Calculations on the Hf2ZrCoCu2Al3(1 1 0) surface (Amm2) (7.5 Å film) with HSE06 (remark: doubtful: it includes the strain energy of another functional's geometry) yield a surface energy of 2.36 J/m².
With r2SCAN, we obtain for the Ti5WGe2Si2(1 0 0) surface (Cmmm) (7.1 Å film) a mean distance to the nearest neighbour of 2.605 Å, a distance between the film's outermost nuclei of 5.937 Å and a shortest distance between two atoms of 2.537 Å.
Calculations on the Sc4AsTe3(1 0 0) surface (I4/mmm) (14.2 Å film) with r2SCAN+SOC yield a density of states within about 0.2 eV of the Fermi level of 0.630 states/eV per atom.
Calculations on MgIn12Sn3 (P4/mmm) with HSE06 yield a density of states within about 0.4 eV of the Fermi level of 0.387 states/eV per atom.
Calculations on a substitutional Mo impurity at the Nb site (Mo_Nb) in MgNbPd6 (P4/mmm) (1 in 4) with PBEsol (remark: doubtful) yield a density of states within about 0.4 eV of the Fermi level of 0.524 states/eV per atom.
With DD-PBE0, we obtain for KTlLiRhF6 (F-43m) a theoretical band gap of 5.42 eV.
Calculations on a neutral Au vacancy in Sc2AuGa3 (P3m1) (36-atom cell) with r2SCAN yield a density of states within about 0.4 eV of the Fermi level of 0.351 states/eV per atom.
With HSE06, we obtain for the neutral C vacancy (V_C) (site 6 of 7) in Hf4Nb2TiC7 (Imm2) (28-atom cell, from the pure elements) (remark: doubtful: it includes the strain energy of another functional's geometry) a defect formation energy of 0.62 eV.
Calculations on the neutral S vacancy (V_S) (site 2 of 2) in NiAgS4 (P2/c) (24-atom cell, from the pure elements) with HSE06 (remark: doubtful: it includes the strain energy of another functional's geometry) yield a defect formation energy of 0.44 eV.
Calculations on FeIr2Rh (I4/mmm) with PBEsol (remark: without LO-TO splitting) yield a top optical phonon of 238 cm⁻¹.
With PBEsol, we obtain for MgLa9Sn2 (P4/mmm) (remark: doubtful: the average over energy may be far from the value at the Fermi level itself, and can even change the other way) a density of states within about 0.4 eV of the Fermi level of 1.236 states/eV per atom.
Calculations on a substitutional P impurity at the S site (P_S) (site 1 of 3) in PdNb2S6 (C2/m) (1 in 18) with mBEEF yield a density of states within about 0.4 eV of the Fermi level of 0.149 states/eV per atom.
With AM05, we obtain for a neutral Zr interstitial in Ba3ZrTa2O9 (P4/mmm) (30-atom cell, from the pure elements) (remark: doubtful: it includes the strain energy of another functional's geometry) a defect formation energy of 6.43 eV.
With PET-OMat-S (machine-learned potential), we obtain for the iridium oxide(1 0 0) surface (P42/mnm) (9.0 Å film) a surface energy of 1.80 J/m².
With HISS, we obtain for a slab model of the (100) surface of BaZnTiSe4 (about 12 Å thick (on the ordered crystal's own axes)) a theoretical band gap of 2.97 eV.
With PET-OMat-S (machine-learned potential), we obtain for ScRuIn (I4mm) a shear modulus (Hill average) of 57.67 GPa, a Young's modulus (Hill average) of 147.7 GPa, an elastic constant C11 of 182.8 GPa, an elastic constant C12 of 89.36 GPa, an elastic constant C13 of 85.90 GPa and an elastic constant C33 of 133.9 GPa.